Task: estimate the HSE06 result for RaGaAs(11-20) in P3m1, No. 156 (13.1 Å thick).
Answer: electron affinity 2.63 eV

Q: What does r2SCAN give for In<sub>2</sub>GaAs<sub>3</sub> in Cmc2<sub>1</sub>, No. 36?
A: The calculated bandgap energy is 0.23 eV.

Q: What does HLE16 give for CdHg<sub>3</sub>ZnTe<sub>5</sub> in Imm2, No. 44?
A: The harmonic mean of the directional hole effective masses is 0.135 mₑ.

Q: What does rVV10 give for ordered Hf<sub>0.6</sub>Ti<sub>0.4</sub>S<sub>2</sub> in C2/m, No. 12?
A: The V/N is 21.5 Å3/atom.

Task: estimate the LDA result for a neutral copper vacancy (VCu) (site 4 of 7) in Cu<sub>14</sub>ZnGe in Amm2, No. 38 (vs. pure elements, 48 atoms/cell) (remark: doubtful: it includes the strain energy of another functional's geometry).
Answer: formation energy E<sub>f</sub> 1.66 eV

Q: What does GFN1-xTB (tight binding) give for ordered Ge<sub>0.5</sub>Si<sub>2.5</sub>C in P3m1, No. 156?
A: The density of states within about 0.4 eV of the Fermi energy is 0.163 states/eV per atom.

Task: estimate the HSE06 result for the (11-20) surface of hexagonal Gd2O2S in P-3m1 (3.8 Å film).
Answer: ionization potential 5.47 eV

Q: What does r2SCAN give for the (100) surface of Sc2Ni6Si in C2/m (8.3 Å film)?
A: The E<sub>surf</sub> is 2.10 J/m².

Q: What does HSE06 give for a neutral Li interstitial in CaScCuSe3 in P21/m (24-atom cell)?
A: The calculated largest E<sub>g</sub> near the Fermi energy is 1.180 eV and the calculated E<sub>LUMO</sub> − E<sub>HOMO</sub> is 0.000 eV.

Task: estimate the LDA result for a neutral oxygen vacancy (VO) in a sheet of ScOBr (scandium oxybromide) (24-atom supercell).
Answer: electron affinity 4.45 eV

Q: What does r2SCAN give for Sc<sub>6</sub>IrCo<sub>5</sub>(010) in Cmmm, No. 65 (19.7 Å thick)?
A: The E<sub>surf</sub> is 1.86 J/m².

Q: What does sX-LDA give for Pb<sub>2</sub>HgO<sub>2</sub>Cl<sub>2</sub>(010) in C2/m, No. 12 (9.7 Å thick)?
A: The electron affinity is 3.14 eV.

Task: estimate the PET-OMat-S (machine-learned potential) result for a nickel-on-platinum substitution (NiPt) in BaPtCu in P-6m2, No. 187 (1 out of 8).
Answer: ΔE<sub>sub</sub> 1.56 eV

Q: What does rVV10 give for a chlorine-on-sulfur substitution (ClS) (site 2 of 7) in TiSn<sub>3</sub>S<sub>7</sub>Te in P3m1, No. 156 (1 out of 21)?
A: The ΔE<sub>sub</sub> is -0.36 eV.

Task: estimate the vdW-DF-C09 result for TiMn<sub>2</sub>Ga<sub>5</sub>(100) in I4/mmm, No. 139 (5.7 Å thick) (remark: doubtful: it includes the strain energy of another functional's geometry).
Answer: E<sub>surf</sub> 1.81 J/m²

Q: What does PBEsol give for the (010) facet of AgInTe<sub>2</sub> (silver indium telluride) in Pna2<sub>1</sub>, No. 33 (9.1 Å thick)?
A: The electron affinity is 4.04 eV.